clean Ir(111), surface Ir atom (bonded to 9 Ir, and to Cl of the adsorbate; 0.1 Å above the adsorbate-free surface's top heavy atom) beside intact adsorbed MoO2Cl2, adsorbate coverage of 0.98 per nm² / RPBE ΔSCF on r2SCAN+rVV10 geometries (remark: its lab check passed, but had no case like this; partly dissociated, with a bond stretched by over 18%; at best metastable, as a reacted form is lower) / Ir 4f7/2 BE (vs. E_F, one-point calibration to experiment) 60.63 eV / Ir 4f7/2 BE shift from the substrate signal -0.18 eV